Within PBEsol, CuEu (P6₃/mmc) is found to have an E_form of -0.12 eV per atom.